Calculated properties

At the DFT-PBEsol level, the (11-20) face of trigonal KLiMnCl6 (P312, trigonal) (9.3 Å thin film) shows an E_vac − E_CBM of 6.5 eV. At the MS1 level, the (001) face of tetragonal Mg2ZnO3 (P4/nmm, tetragonal) (12.7 Å thin film) shows an E_vac − E_CBM of 3.1 eV. According to HSE12s, a (100) surface slab of Rb2CdF2Cl2 (approximately 9 Å thick, indexed in the ordered unit cell, with Hg on the outermost Cd sites) has an E_vac − E_CBM of 2.1 eV. According to hybrid DFT (HSE06), the (100) face of monoclinic Mg2C3 (C2/m, monoclinic) (18.6 Å thin film) has an E_vac − E_CBM of 2.8 eV. According to DFT-PBEsol, the (11-20) face of hexagonal Ba2Zn2SiSn (P-6m2, hexagonal) (9.0 Å thin film) has an E_vac − E_CBM of 3.1 eV. At the DFT (LDA) level, the (100) face of monoclinic CsCaMnCl6 (C2, monoclinic) (13.8 Å thin film) shows an E_vac − E_CBM of 6.0 eV. According to HISS, the (100) surface of BaAl2Te4 (P4/nbm) (12.7 Å film) has an E_vac − E_CBM of 3.3 eV. According to MS0, the (001) face of tetragonal Sc4CSn2 (I4/mmm, tetragonal) (14.8 Å thin film) has an E_vac − E_CBM of 3.5 eV. According to optB88-vdW, the (001) face of orthorhombic SrAg2GeS4 (I222, orthorhombic) (11.4 Å thin film) has an E_vac − E_CBM of 4.3 eV. At the SCAN+rVV10 level, the (001) surface of CaO2 (Immm) (9.1 Å film) shows an E_vac − E_CBM of 1.6 eV. According to DFT (r2SCAN), the (010) surface of Cu2O3 (Fdd2) (5.9 Å film) has an E_vac − E_CBM of 6.8 eV. According to DFT (r2SCAN), an atomically thin sheet of Pt3NiO8 has an E_vac − E_CBM of 6.4 eV. At the DFT-PBEsol level, the (11-20) face of rhombohedral AgInSeTe (R3m, rhombohedral) (6.7 Å thin film) shows an E_vac − E_CBM of 4.7 eV. According to vdW-DF-cx, the (110) face of orthorhombic MgCdTe2 (Pmn21, orthorhombic) (11.9 Å thin film) has an E_vac − E_CBM of 3.9 eV. At the hybrid DFT (HSE06) level, the (11-20) face of trigonal SrRuNiO6 (P312, trigonal) (10.0 Å thin film) shows an E_vac − E_CBM of 5.4 eV. According to DFT-PBEsol, the (10-10) surface of Cs2KI3 (P-3m1) (13.6 Å film) has an E_vac − E_CBM of 2.3 eV.